DFT results

Within DFT-r2SCAN, Pd segregant at the Ta-terminated Cu(111)/WC-type TaN(0001) coincidence interface (most stable site, one solute atom per 0.66 nm², matched at 4:3 surface cells, rotated by 30°, TaN strained by -0.6% and -0.6%) (remark: an idealized interface, with no sites tried inside the TaN) is found to have a nearest Cu neighbor distance of the Pd solute of 2.43 angstrom, a nearest Ta neighbor distance of the Pd solute of 2.52 angstrom, a Bader charge of solute Pd of -0.64 e, an on-site moment of the Pd solute by Hirshfeld population analysis of 0.00 μ_B and a V_Voronoi of the Pd solute of 13.3 Å^3.